DFT results

VNi$_{2}$Se$_{6}$ (C2/m) was studied in PBEsol+DMFT, where its largest paramagnetic-state d-shell local moment at long times equals 1.276 μ_B, its maximum short-time (τ = 0) d-shell moment equals 2.101 μ_B and its quasiparticle mass enhancement factor m*/m$_{b}$ equals 2.041.

Within hybrid DFT (HSE06), hexagonal La$_{2}$O$_{3}$ is found to have a unit-cell edge length a of 3.917 Å, a lattice parameter c of 6.133 Å, a volumetric mass density of 6.640 g/cm^3, an average nearest-neighbour interatomic distance of 2.429 Å, a shortest center-to-vertex distance in the La coordination polyhedron of 2.355 Å and a longest La bond length in the first coordination shell of 2.723 Å. Experiment gives it a = 3.94 Å (hP5) and a density of 6.51 g/cm³ (theoretical full density).

Within DFT (PBEsol), Lu$_{4}$AuCu$_{2}$Ga (R$\bar{3}$m) (cell parameters taken from Sc$_{4}$AuCu$_{2}$Ga) is found to have a compression modulus of 143 GPa.

Sr$_{2}$AuAsO$_{6}$ (C2/m) (+1.5% (010) biaxial strain) was studied in DFT (r2SCAN), where its calculated direct band gap equals 1.907 eV.